First-principles data

- Cd4Se2SnTe3 (#8), on the lattice of SnGe4Se2Te3: r²SCAN density of states within about 0.2 eV of the Fermi level 0.131 states/eV per atom
- Hf2N2S (#164), +0.75% uniaxial strain along [0001]: PBE0 theoretical smallest direct gap 3.756 eV
- HfSi2C3 (Imm2): GGA-PBEsol transverse speed of sound in a polycrystal 3.295 km/s, elastic Debye temperature 481.9 K
- Al2O3 (#58): DSH theoretical band gap 7.71 eV [experiment: Al2O3 (hR10, R-3c): band gap 8.7 eV (ceramic, >99% purity)]
- C2Ta2Zr (#71): HSE (remark: without LO-TO splitting) highest zone-center phonon frequency 666 cm⁻¹
- Ru2Si (#225), at 4 GPa: optB88-vdW density of states within about 0.2 eV of the Fermi level 1.116 states/eV per atom, mean Fermi velocity 4.877 10⁵ m/s
- Ir2O8TaV (#71), +1% biaxial strain in the (001) plane: HSE theoretical band gap 0.00 eV
- TaNbN2 (P-62m): HSE theoretical band gap 0.00 eV